ScPd₆Au₅ (space group Immm) by r²SCAN -> Fermi-level DOS projected onto Sc 3d orbitals (per eV per Sc atom) 0.25, Fermi-level DOS projected onto Pd 4d orbitals (per eV per Pd atom) 0.21, Fermi-level DOS projected onto Au 5d orbitals (per eV per Au atom) 0.094
GaCr₄Te₈ (space group F4̄3m) by r2SCAN+rVV10 -> Fermi-level DOS projected onto Ga 4s orbitals (per eV per Ga atom) 0.012, Fermi-level DOS projected onto Ga 4p orbitals (per eV per Ga atom) 0.037, Fermi-level DOS projected onto Cr 3d orbitals (per eV per Cr atom) 0.27, Fermi-level DOS projected onto Te 5s orbitals (per eV per Te atom) 0.006, Fermi-level DOS projected onto Te 5p orbitals (per eV per Te atom) 0.44
Co₃NiSi₄ (space group R3) by r²SCAN -> Fermi-level DOS projected onto Co 3d orbitals (per eV per Co atom) 0.65, Fermi-level DOS projected onto Ni 3d orbitals (per eV per Ni atom) 0.37, Fermi-level DOS projected onto Si 3p orbitals (per eV per Si atom) 0.17
NbW₃ (space group Fm3̄m) by r²SCAN -> Fermi-level DOS projected onto Nb 4d orbitals (per eV per Nb atom) 0.27, Fermi-level DOS projected onto W 5d orbitals (per eV per W atom) 0.35